DFT results

r2SCAN gives In3Ga2Al3P8 (space group Cm) a shortest center-to-vertex distance in the Al coordination polyhedron of 2.351 Å and a largest Al–ligand distance in the first coordination shell of 2.421 Å.
PBEsol gives monoclinic AgCuAl₃ (space group P2/m, #10) a shortest center-to-vertex distance in the Al coordination polyhedron of 2.509 Å and a largest Al–ligand distance in the first coordination shell of 3.009 Å.